DFT results

PET-OMat-S (machine-learned potential) gives Al4Ga2N5As (P3m1, no. 156) a cell volume per atom of 12.5 A^3/atom.

PET-OMAD-S+D3(BJ) (machine-learned potential) gives Bi7SbTe12 (Pm) a cell volume per atom of 30.6 A^3/atom.

MACE-MPA-0 (machine-learned potential) predicts that P2O2Se (I4/mmm, no. 139) has a cell volume per atom of 14.1 A^3/atom.

GGA-PBEsol predicts that ordered Sn0.5Ge0.5S0.25Se0.75 (I4/mmm, no. 139) has a cell volume per atom of 23.4 A^3/atom.

MACE-MPA-0 (machine-learned potential) predicts that ordered Si0.2Ge0.8 (R-3m, no. 166) (-1% biaxial strain in the (11-20) plane) has a cell volume per atom of 22.4 A^3/atom.

HSE predicts that Mg2HgZnS4 (R3m) (R3m order with 10% unlike pairs) has a cell volume per atom of 22.8 A^3/atom.

DFT-LDA predicts that Al3CuAs2S2 (P-4m2, no. 115) has a cell volume per atom of 19.9 A^3/atom.

r²SCAN+SOC gives Ga4MoVHf (I-4m2, no. 119) a cell volume per atom of 15.5 A^3/atom.